DFT results

A neutral F vacancy (site 1 of 6) in BaRh2F12 (P-1) (30-atom cell) was studied in PBE0-1/3, where its calculated HOMO-LUMO energy gap ΔE_HL equals 3.106 eV, its total spin magnetic moment of the cell equals 7 μ_B and its largest atomic spin magnetic moment equals 1.209 μ_B.
Within mBEEF, stannite Cu2HgSnSe4 (I-42m) is found to have a calculated HOMO-LUMO energy gap ΔE_HL of 0.000 eV.
indium gallium aluminum antimonide (InGa5AlSb7) (No. 8) was studied in r2SCAN-L, where its calculated HOMO-LUMO energy gap ΔE_HL equals 0.157 eV.
Mg_Ta in tantalum telluride (TaTe4) (No. 15) (1 in every 6 substituted) was studied in HSE, where its calculated HOMO-LUMO energy gap ΔE_HL equals 0.000 eV.
Ga12Al4P4SiSb11 (No. 44) was studied in WC, where its calculated HOMO-LUMO energy gap ΔE_HL equals 0.000 eV.
Within LDA, gamma-InSe (No. 160) is found to have a calculated HOMO-LUMO energy gap ΔE_HL of 0.178 eV.
Mg_In (next to 4 Sb) in In3AlAs2Sb2 (No. 160) (16.7% Mg-doped) was studied in SOGGA, where its calculated HOMO-LUMO energy gap ΔE_HL equals 0.000 eV.
Within BLYP, Sn3Ge3Si10 (No. 8) is found to have a calculated HOMO-LUMO energy gap ΔE_HL of 0.157 eV.
Within r²SCAN, Br substituting for Se (site 1 of 2) in Hg2Zn3S3Se2 (R3m) (1 in 8) is found to have a calculated HOMO-LUMO energy gap ΔE_HL of 0.000 eV.
N_O (3-fold site) in beta-CoSO4 (1 in every 32 substituted) was studied in GGA-PBEsol (remark: not the ground state), where its calculated HOMO-LUMO energy gap ΔE_HL equals 0.023 eV.
Ge substituting for In (next to 4 Sb) in InAlPSb (R3m) (1 in 8) was studied in GGA-PBEsol, where its calculated HOMO-LUMO energy gap ΔE_HL equals 0.000 eV.
Ca_V in α-Zn3V2O8 (1 in every 4 substituted) was studied in HSE, where its calculated HOMO-LUMO energy gap ΔE_HL equals 0.752 eV.
Within r2SCAN+D3(BJ), neutral As_Ga in indium gallium arsenide (InGaAs2) (No. 26) (32-site supercell) is found to have a calculated HOMO-LUMO energy gap ΔE_HL of 0.185 eV.
Pb_Au in gold cobalt sulfide (AuCoS2) (No. 13) (1 in every 8 substituted) was studied in r2SCAN+SOC, where its calculated HOMO-LUMO energy gap ΔE_HL equals 0.000 eV.
Within AM05, Ru_Ge in thortveitite-type Sc2Ge2O7 (1 in every 6 substituted) is found to have a calculated HOMO-LUMO energy gap ΔE_HL of 0.725 eV.
Pb8S5SeTe2 (P2/m) was studied in GGA-PBEsol, where its calculated HOMO-LUMO energy gap ΔE_HL equals 0.000 eV.
Within GGA-PBEsol, Pt2AgSe3 (P-3m1) is found to have a calculated HOMO-LUMO energy gap ΔE_HL of 0.000 eV.
Within HSE, Cd substituting for Sb in alpha-Cs3Sb2Cl9 (P-3m1) (16.7% Cd) is found to have a calculated HOMO-LUMO energy gap ΔE_HL of 0.000 eV.
A neutral P-on-Hg antisite in Sr2HgPBi (P21/m) (30-atom cell) was studied in r²SCAN, where its calculated HOMO-LUMO energy gap ΔE_HL equals 0.000 eV.
Neutral Se_Ge (site 2 of 3) in Ge3Sb2Se2Te4 (No. 8) (33-site supercell) was studied in HSE, where its calculated HOMO-LUMO energy gap ΔE_HL equals 0.000 eV.
Ag_Cd (site 2 of 2) in cadmium zinc oxide (CdZn3O4) (No. 6) (1 in every 4 substituted) was studied in HSE, where its calculated HOMO-LUMO energy gap ΔE_HL equals 0.693 eV, its total spin magnetic moment of the cell equals 1 μ_B and its largest atomic spin magnetic moment equals 0.354 μ_B.
In_Pb in strontium lead selenide (SrPbSe2) (No. 123) (1 in every 8 substituted) was studied in TASK, where its calculated HOMO-LUMO energy gap ΔE_HL equals 0.000 eV.
Within PBEsol0, P_S in YAgSSe (No. 166) (1 in every 8 substituted) is found to have a calculated HOMO-LUMO energy gap ΔE_HL of 1.371 eV, a total spin magnetic moment of the cell of 0.999 μ_B and a largest atomic spin magnetic moment of 0.254 μ_B.
Se_Cu in CuMoO4-III (1 in every 4 substituted) was studied in HSE (remark: not the ground state), where its calculated HOMO-LUMO energy gap ΔE_HL equals 0.781 eV, its total spin magnetic moment of the cell equals 1 μ_B and its largest atomic spin magnetic moment equals 0.778 μ_B.
Ga substituting for Zn in CdZnSeTe (Pmn21) (1 in 8) was studied in GGA-PBEsol, where its calculated HOMO-LUMO energy gap ΔE_HL equals 0.000 eV.
Within GGA-PBEsol, sodium erbium oxide (NaErO2) (No. 166) (remark: doubtful) is found to have a calculated HOMO-LUMO energy gap ΔE_HL of 0.442 eV.
Within rev-vdW-DF2, B_Sn in rock-salt SnSe (No. 225) (1 in every 16 substituted) is found to have a calculated HOMO-LUMO energy gap ΔE_HL of 0.000 eV.
Within SOGGA11, Sc substituting for Ti in TiCoPtAl (R3m) (1 in 8) (remark: doubtful: the moment doesn't fit the electron count, so bands are partly filled on this k-mesh) is found to have a calculated HOMO-LUMO energy gap ΔE_HL of 0.000 eV.
Zr_Ti in titanium niobium vanadium oxide (Ti2NbVO8) (No. 71) (1 in every 8 substituted) was studied in r2SCAN0, where its calculated HOMO-LUMO energy gap ΔE_HL equals 3.442 eV, its total spin magnetic moment of the cell equals 8 μ_B and its largest atomic spin magnetic moment equals 1.645 μ_B.
Pb substituting for Ga (site 1 of 6) in Ga6PAs4Sb (Cm) (1 in 18) was studied in vdW-DF2, where its calculated HOMO-LUMO energy gap ΔE_HL equals 0.000 eV.
stannite-type Cu2CdGeTe4 was studied in HSE, where its calculated HOMO-LUMO energy gap ΔE_HL equals 0.634 eV.
Within HSE, In_Pb (site 3 of 3) in Pb4SSe3 (No. 25) (25% In-doped) is found to have a calculated HOMO-LUMO energy gap ΔE_HL of 0.000 eV.